DFT results

* Er2O2Se (P-3m1): r2SCAN-L calculated energy gap 0.00 eV
* Sc2VAlO6 (R3), N-on-O substitution (site 2 of 2), 16.7% N doping: HSE a-axis lattice constant 5.140 Å, cell length c 13.57 Å, average of the 4 shortest interatomic distances from the doping site 2.054 Å, per-atom volume change ΔV/V_0 -0.118 %